First-principles data

compound & space group & case & method & remark & result \\
\hline
Al2SbBi & I-42d & - & DFT-r2SCAN & doubtful: it includes the strain energy of another functional's geometry & E$_{form}$ -0.13 eV per atom \\
(110)-oriented zinc-blende cadmium(II) oxide surface & - & 5.4 Å slab & PBE+D3 & - & electron affinity χ 4.73 eV \\
HfTiS4 & Pc & (010) surface, 18.6 Å film & PET-OMAD-S (machine-learned potential) & - & surface energy γ 0.98 J/m2 \\
(100)-oriented Cu$_2$TlSe$_2$ surface & I4/mmm & 7.6 Å slab & PET-MAD-S 1.6 (machine-learned potential) & - & surface energy γ 0.42 J/m2 \\